At the HISS level, the (001) surface of Mg2GeO4 (Fddd) (8.1 Å film) shows a calculated band gap of 5.42 eV. Experiment gives Mg2GeO4 (spinel, Fd-3m) an optical gap of 5.1 eV (film, spectroscopic ellipsometry).
At the vdW-DF-cx level, a neutral W vacancy (site 3 of 3) in W₃TaS₅Se₃ (P3m1) (supercell size: 36 atoms) shows an average DOS within approximately ±0.4 eV of the Fermi level of 0.357 states/eV per atom.
At the r2SCAN+rVV10 level, the (001) facet of FeV₁₁ (Immm) (slab thickness = 6.2 Å) shows a work function φ of 4.98 eV.
At the HSE06 hybrid DFT level, Pb₄S₂SeTe (R3̄m) shows an a-axis lattice constant of 4.350 angstrom, a lattice parameter c of 42.65 angstrom, a ρ of 7.838 g/cm^3, an average nearest-neighbor distance ⟨dNN⟩ of 3.042 angstrom and a minimum interatomic distance of 3.003 angstrom.
According to r2SCAN meta-GGA, a substitutional Se impurity at the Te site in Ca₃NTe (R3̄m) (substitution level 1/7) has an average DOS within approximately ±0.4 eV of the Fermi level of 0.359 states/eV per atom.
According to r2SCAN meta-GGA, a substitutional As impurity at the Te site in PdCs₂SeTe (Cm) (substitution level 1/7) has a net spin magnetization integrated over the cell of 1 Bohr magnetons and a largest on-site spin moment of 0.318 Bohr magnetons.
According to SevenNet-l3i5 (machine-learned potential), a neutral Pd vacancy in Ga₃Pd₂Ca (P6/mmm) (vs. pure elements, 36 atoms/cell) has an E_f of 1.28 eV.
At the r2SCAN meta-GGA level, a substitutional Mo impurity at the Nb site (12-fold site) in Nb₅Te₄ (I4/m) (substitution level 1/15) (remark: doubtful: the cells may differ in a second way, such as a distortion that only some of them made, so their differences needn't come from the stated change) shows an average DOS within approximately ±0.4 eV of the Fermi level of 0.412 states/eV per atom.
At the HSE06 hybrid DFT level, the (112̄0) facet of AlGaAs₂ (P3̄m1) (slab thickness = 9.4 Å) (remark: doubtful: the cell's symmetry or starting geometry may have kept it from a lower structure) shows a work function φ of 5.43 eV.
According to MEAM (force field), the (001) facet of Pd₃V₂ (Cmcm) (slab thickness = 8.7 Å) has a surface energy σ of 1.97 J/m2.
At the HSE06 hybrid DFT level, delafossite ScCuO₂ (R3̄m) shows a C44 of 20.90 GPa, a Hill-averaged Poisson ratio of 0.346, a longitudinal sound speed in the polycrystalline material of 6.845 km/s, a speed of sound (shear waves, polycrystal) of 3.321 km/s and an elastic-constant Debye temperature TD of 475.2 K.
According to mBEEF, a neutral Ti vacancy (site 2 of 2) in Ti₂Se₃ (P2₁/m) (supercell size: 30 atoms) has an average DOS within approximately ±0.4 eV of the Fermi level of 0.550 states/eV per atom.